Simulation summary

When the reaction Et2S → C2H5S* + C2H5* (Et2S = diethyl sulfide) on clean TiN(100) (1.16 nm² cell, gas at 10 Pa) is calculated with transition-state theory on r2SCAN+rVV10 (remark: this method missed its lab check on sticking probabilities; the product can fall back, so it assumes a further step that takes 1 s), the log10 of the net rate per site in s⁻¹, ignoring competing reactions (150 °C) is 1.4, the log10 of the net rate per site in s⁻¹, ignoring competing reactions (250 °C) is 1.5, the log10 of the net rate per site in s⁻¹, ignoring competing reactions (350 °C) is 0.9 and the log10 of the net rate per site in s⁻¹, ignoring competing reactions (450 °C) is -0.8. We ran RPBE//rev-vdW-DF2 on the reaction Ru(acac)3(g) + 3/2 SiH4(g) → Ru(s) + 3/2 SiH3OC(CH3)(CHC(CH3)(O))(g) + 3 C2H4(g) + 3/2 CO2(g) (acac: acetylacetonate) (remark: this method missed its lab check, putting depositions too far uphill) and found that its electronic reaction energy is -0.35 eV, its reaction free energy with each gas at 1 bar (200 °C) is -3.25 eV, its reaction free energy with each gas at 1 bar (300 °C) is -3.82 eV and its reaction free energy with each gas at 1 bar (400 °C) is -4.39 eV. We ran r2SCAN+rVV10//rev-vdW-DF2 on the fragmentation of adsorbed SiBr$_2$CH$_3$ into CH$_3$ and SiBr$_2$ adspecies on Si-terminated t-WSi$_2$(112) (remark: the same calculation in rev-vdW-DF2 missed its lab check; only an estimate, as no saddle converged) and found that its activation barrier from the adsorbed reactant is 1.05 eV. We ran r2SCAN meta-GGA on an In atom (bonded to 6 O; 3.63 Å from the defect) at interstitial H (charge -1; as H on metal; nearest metals Ga at 1.6 Å, Ga at 2.1 Å, Zn at 2.9 Å, Ga at 3.2 Å and Ga at 3.2 Å) in a-InGaZnO (In:Ga:Zn = 2:1:2) (remark: such values missed their lab check, which had only other elements; a learned potential made the glass; usually not the lowest form at this charge) and found that its quadrupole coupling C_Q of ¹¹⁵In is -109 MHz and its field-gradient asymmetry η is 0.74. We ran DD-PBE0 on HSE06 geometries on a Si monovacancy complexed with P at the Si position (VSi–PSi) in 4H-SiC [P6$_3$mc] (4H polytype, charge -1, spin 1, on the hexagonal site of Si and the quasi-cubic site of Si, about Cs symmetry) and found that its net spin on all the C atoms is 1.88 electrons, its net spin on all the P atoms is 0.00 electrons and its net spin on all the Si atoms is 0.12 electrons. We ran ωB97X-D3(BJ) on gaseous BMe(NMe3)⁺ (doublet, cation of: methyl(trimethylamine)boron) and found that its Hirshfeld charge on the B atom is 0.23 e, its Hirshfeld charge on the methyl ligand is 0.07 e, its Hirshfeld charge on the trimethylamine ligand is 0.71 e, its Hirshfeld spin population on the B atom is 0.74, its Hirshfeld spin population on the methyl ligand is 0.11 and its Hirshfeld spin population on the trimethylamine ligand is 0.15. We ran transition-state theory on RPBE//r2SCAN+rVV10 on the reaction O-H* + (O)2SiHCl* → (O)3SiH* + HCl (later ligand exchange; following O-H* + SiHCl3 → O-SiHCl2* + HCl and then O-H* + O-SiHCl2* → (O)2SiHCl* + HCl; the grafted Si is bonded to two O of the surface) on amorphous SiO$_2$ with an areal OH density of 4.1 groups/nm² (1.45 nm² cell) (remark: r2SCAN+rVV10 missed its lab check on barriers; may be largely strain; one patch of a glass that a learned potential made) and found that its log10 of the rate constant of crossing the barrier in s⁻¹ (100 °C) is -17.6, its log10 of the rate constant of crossing the barrier in s⁻¹ (200 °C) is -11.3, its log10 of the rate constant of crossing the barrier in s⁻¹ (300 °C) is -7.1 and its log10 of the rate constant of crossing the barrier in s⁻¹ (400 °C) is -4.2. We ran r2SCAN-D4//ωB97X-D3(BJ) on the gas-phase ion-pair formation e⁻ + SnMe3(iPr) → SnMe2(iPr)⁺ + CH3⁻ + e⁻ (remark: not checked against measurements) and found that its thermochemical threshold energy at 0 K is 9.09 eV. When layered hexagonal (held flat) ZnO with Cd on 16.7% of the cation sites (stress-free, one quasi-random Zn40Cd8O48 cell) is calculated with r2SCAN+rVV10 (remark: not checked against measurements), the energy relative to the wurtzite phase is 102.0 meV per formula unit. When the reaction TiF4* + AlH3* → AlH3F* + TiF3* on Al-terminated Al3Ti(110) is calculated with RPBE//rev-vdW-DF2, the activation barrier from the separately adsorbed reactants is 1.01 eV. We ran transition-state theory on RPBE with r2SCAN+rVV10's prefactor on a single Mo adatom on Mo(110) under 3% of biaxial compression (remark: not checked against measurements) and found that its rate per path of hopping in the easiest direction (25 °C) is 710 s⁻¹, its rate per path of hopping in the easiest direction (100 °C) is 57000 s⁻¹, its rate per path of hopping in the easiest direction (250 °C) is 8.5e+06 s⁻¹ and its rate per path of hopping in the easiest direction (400 °C) is 1.4e+08 s⁻¹. When an In atom (bonded to 5 O at 2.08 to 2.19 Å) in a-InGaZnO (In:Ga:Zn = 4:1:1) (defect-free, quenched sample 4) is calculated with r2SCAN with semicore states (remark: such values missed their lab check, which had only other elements; a learned potential made the glass), the quadrupole coupling C_Q of ¹¹⁵In is 136 MHz. We ran transition-state theory on optB88-vdW//r2SCAN+rVV10 on the reaction OH* + BuSH → SBu* + H2O (BuSH = butanethiol) on a-Ta$_2$O$_5$ slab with 4.7 surface OH per nm² (1.27 nm² cell, gas at 10 Pa) (remark: r2SCAN+rVV10 missed its lab check on sticking probabilities; a lower path may exist; one patch of a glass that a learned potential made; the slab has a lower form) and found that its log10 of the net rate per site in s⁻¹, ignoring competing reactions (150 °C) is -0.8, its log10 of the net rate per site in s⁻¹, ignoring competing reactions (250 °C) is 0.3, its log10 of the net rate per site in s⁻¹, ignoring competing reactions (350 °C) is 0.0 and its log10 of the net rate per site in s⁻¹, ignoring competing reactions (450 °C) is -0.2. When the gas-phase reaction Li(dmamp) → Li + dmamp (dmamp: 1-dimethylamino-2-methyl-2-propoxo) is calculated with a collision-limit estimate on ωB97M(2)//PBE0-D3(BJ) (remark: not checked against measurements), the log10 of an upper bound on the high-pressure rate constant in s⁻¹ (200 °C) is -28.1, the log10 of an upper bound on the high-pressure rate constant in s⁻¹ (300 °C) is -20.2 and the log10 of an upper bound on the high-pressure rate constant in s⁻¹ (400 °C) is -14.6. We ran PBE0-D3(BJ)/SMD//B3LYP-D4 on the aqueous reaction of HF with the Ga-silicate model cluster [Ga(OH)$_3$-OSi(OH)$_3$]⁻ to break the Ga-O bond (3 further explicit waters, etchant at 1 mol/L, a path on which the metal first binds the new group) (remark: this method missed its lab check; includes the metal's uptake of water; the metal may hold too few waters; forms with a further bridge, which can be much lower, were left out) and found that its Gibbs energy of the reactant complex relative to the separated reactants (25 °C) is -13.0 kJ/mol, its Gibbs energy of the first transition state relative to the separated reactants (Ga-F forms, 25 °C) is 18.4 kJ/mol, its Gibbs energy of the first intermediate relative to the separated reactants (with the bond whole and a new group other than water on the metal, 25 °C) is -27.3 kJ/mol, its Gibbs energy of the second transition state relative to the separated reactants (2 H transfers, 25 °C) is 28.8 kJ/mol, its Gibbs energy of the second intermediate relative to the separated reactants (with the bond whole and a new group other than water on the metal, 25 °C) is 5.6 kJ/mol and its Gibbs energy of the product complex relative to the separated reactants (25 °C) is -14.3 kJ/mol. When Lu$_2$MgGe$_2$ [P4/mbm] (r2SCAN structure) is calculated with DFT (PBEsol), the mean Fermi velocity is 5.18 ×10⁵ m/s. We ran LAK on r2SCAN geometries on an O atom (bonded to 2 In and 1 Ga at 1.88 to 2.19 Å) in a-InGaZnO (In:Ga:Zn = 2:2:1) (defect-free, quenched sample 6) (remark: such values missed their lab check; a learned potential made the glass) and found that its quadrupole coupling C_Q of ¹⁷O is 4.32 MHz. We ran r2SCAN+rVV10 on a 6-atom molybdenum cluster supported on monolayer PtSe$_2$ in the 1T phase (remark: this method missed its lab check; reactions weren't searched for, so a lower one may exist) and found that its energy of a form that breaks surface bonds, relative to the lowest intact form is -9.55 eV. When an O atom (bonded to 3 In; 2.67 Å from the defect) at an O vacancy holding one H (charge -1; as H on metal; the missing O was bonded to 3 In and 1 Ga; nearest metals In at 2.1 Å, In at 2.3 Å, Ga at 2.4 Å, In at 2.6 Å and Ga at 3.7 Å) in amorphous InGaZnO4 is calculated with r2SCAN meta-GGA (remark: such values missed their lab check; a learned potential made the glass; metals trap two of the electrons, and in HSE06 such forms are almost never as stable as charge +1), the quadrupole coupling C_Q of ¹⁷O is 6.07 MHz and the field-gradient asymmetry η is 0.30. We ran r2SCAN + Boltzmann transport with a constant mean free path on KAu3Sn3 [Pmmn] (r2SCAN structure, axes a < b < c) (remark: this method missed its lab check; the bands' parts of the mean Hall coefficient nearly cancel, so unequal scattering could change even its sign) and found that its apparent carrier density from the size of the mean Hall coefficient at 295 K is 7.11 ×10²² cm⁻³ and its Hall mobility at 295 K per nm of mean free path is 0.428 cm²/(V s). We ran r2SCAN+rVV10 on a shorted PbTiO$_3$-based FeCAP (P4mm phase, (001) orientation) with Pt(001) electrodes (13 cation planes thick, ending in TiO2, fcc Pt strained to fit the film, abrupt single-domain model, planes counted from the interface that the polarization points away from) (remark: not checked against measurements) and found that its mean cation Bader charge in cation plane 1 is 2.23 e, its mean cation Bader charge in cation plane 2 is 1.44 e, its mean cation Bader charge in cation plane 3 is 2.29 e, its mean cation Bader charge in cation plane 4 is 1.43 e, its mean cation Bader charge in cation plane 5 is 2.29 e and its mean cation Bader charge in cation plane 6 is 1.43 e. We ran transition-state theory with Eckart tunneling on ωB97M-V//ωB97X-D3(BJ) on the reaction GaF$_3$(g) + SiH$_4$(g) → Ga(SiH$_3$)F$_2$(g) + HF(g) (remark: not checked against measurements) and found that its log10 of the rate constant in cm³ molecule⁻¹ s⁻¹ (100 °C, high-pressure limit) is -28.3, its log10 of the rate constant in cm³ molecule⁻¹ s⁻¹ (200 °C, high-pressure limit) is -25.0, its log10 of the rate constant in cm³ molecule⁻¹ s⁻¹ (300 °C, high-pressure limit) is -22.7 and its log10 of the rate constant in cm³ molecule⁻¹ s⁻¹ (400 °C, high-pressure limit) is -21.1. When Ag on Co's site next to a vacancy of Co in fluorite-type CoSi2 [Fm-3m] (in the lowest form on its migration path) is calculated with RPBE (remark: not checked against measurements), the relaxation volume is 7.0 Å³. When Sb on Ge's site next to a vacancy of Ge in diamond-cubic Ge [Fd-3m] (net spin 2 μB at charge -1 and 1 μB at charge -2) is calculated with DD-r2SCAN (remark: the spin is unsure; depends on the cell's size), the mass-weighted displacement ΔQ between the charge states (-1/-2) is 1.72 amu^½ Å and the largest displacement of an atom between the charge states (-1/-2) is 0.08 Å.